{"compound": "amorphous Al40O60 (at.%)", "system": "substitutional platinum on the aluminum site, mean over sites", "method": "HSE06 hybrid DFT", "remark": "this method failed its lab check; a learned potential made the glass", "transition level above valence band (+1/0) [eV]": 1.69, "transition level below conduction band (+1/0) [eV]": 3.78, "transition level above valence band (0/-1) [eV]": 2.48, "transition level below conduction band (0/-1) [eV]": 2.99, "transition level above valence band (-1/-2) [eV]": 4.37, "transition level below conduction band (-1/-2) [eV]": 1.10}
{"compound": "amorphous Hf16.67Si16.67O66.67 (at.%)", "system": "substitutional gallium on the silicon site, mean over sites", "method": "HSE06 hybrid DFT", "remark": "this method failed its lab check; a learned potential made the glass; the carrier often lies away from the defect", "transition level above valence band (-1/-2) [eV]": 5.41, "transition level below conduction band (-1/-2) [eV]": 0.53, "transition level above valence band (-2/-3) [eV]": 4.54, "transition level below conduction band (-2/-3) [eV]": 1.40}
{"compound": "amorphous N57.14Si42.86", "system": "substitutional iodine on the nitrogen site, mean over sites", "method": "r2SCAN meta-GGA", "remark": "the same calculation in HSE06 failed its lab check in oxides; a learned potential made the glass", "transition level above valence band (+2/+1) [eV]": 1.02, "transition level above valence band (+1/0) [eV]": 0.64, "transition level above valence band (0/-1) [eV]": 2.11, "transition level above valence band (+2/0) [eV]": 0.83}
{"compound": "amorphous Si2N2O", "system": "interstitial N, mean over sites", "method": "HSE06 hybrid DFT", "remark": "this method failed its lab check in oxides; a learned potential made the glass", "transition level above valence band (+1/0) [eV]": 1.17, "transition level below conduction band (+1/0) [eV]": 3.52, "transition level above valence band (0/-1) [eV]": 1.50, "transition level below conduction band (0/-1) [eV]": 3.19, "transition level above valence band (-1/-2) [eV]": 3.36, "transition level below conduction band (-1/-2) [eV]": 1.32}
{"compound": "amorphous O0.5714In0.1429Ga0.1429Zn0.1429", "system": "Pb replacing Ga, arithmetic mean over sites", "method": "HSE06 hybrid DFT", "remark": "this method failed its lab check; a learned potential made the glass", "transition level above valence band (+1/0) [eV]": 2.27, "transition level below conduction band (+1/0) [eV]": 0.42, "transition level above valence band (0/-1) [eV]": 1.73, "transition level below conduction band (0/-1) [eV]": 0.96, "transition level above valence band (+1/-1) [eV]": 2.00, "transition level below conduction band (+1/-1) [eV]": 0.69}
{"compound": "amorphous Ta28.57O71.43 (at.%)", "system": "substitutional gadolinium on the tantalum site, mean over sites", "method": "HSE06 hybrid DFT", "remark": "this method failed its lab check; a learned potential made the glass", "transition level above valence band (0/-1) [eV]": 2.28, "transition level below conduction band (0/-1) [eV]": 2.61, "transition level above valence band (-1/-2) [eV]": 1.54, "transition level below conduction band (-1/-2) [eV]": 3.34, "transition level above valence band (0/-2) [eV]": 1.91, "transition level below conduction band (0/-2) [eV]": 2.97}
{"compound": "amorphous Hf33.33O66.67 (at.%)", "system": "substitutional niobium on the hafnium site, mean over sites", "method": "HSE06 hybrid DFT", "remark": "this method failed its lab check; a learned potential made the glass", "transition level above valence band (+1/0) [eV]": 3.71, "transition level below conduction band (+1/0) [eV]": 1.90, "transition level above valence band (0/-1) [eV]": 4.51, "transition level below conduction band (0/-1) [eV]": 1.10}
{"compound": "amorphous Al25Hf12.5O62.5 (at.%)", "system": "substitutional arsenic on the hafnium site, mean over sites", "method": "r2SCAN meta-GGA", "remark": "the same calculation in HSE06 failed its lab check; a learned potential made the glass", "transition level above valence band (+1/0) [eV]": 2.05, "transition level above valence band (0/-1) [eV]": 1.37, "transition level above valence band (+1/-1) [eV]": 1.71}
{"compound": "amorphous Si33.33O66.67 (at.%)", "system": "interstitial silver, mean over sites", "method": "HSE06 hybrid DFT", "remark": "this method failed its lab check; a learned potential made the glass; HSE06 spreads holes too much in silica", "transition level above valence band (+1/0) [eV]": 4.92, "transition level below conduction band (+1/0) [eV]": 2.57, "transition level above valence band (0/-1) [eV]": 6.39, "transition level below conduction band (0/-1) [eV]": 1.11}